Calculated properties

crystal	case	method	remark	D_SS [MHz]	absolute value of the rhombic ZFS parameter E (spin-spin part) [MHz]
OZn	N_i, charge +1, spin 1, about Cs symmetry	DD-PBE0 on HSE06 geometries	such values missed their lab check; not corrected for spin contamination	33294	194
4H-CSi	B_C, 4H polytype, charge +1, spin 1, on the quasi-cubic site of C, about Cs symmetry	r2SCAN on HSE06 geometries	such values missed their lab check; the ground state is unsure; not corrected for spin contamination; values under 150 MHz may be the supercell's	2510	17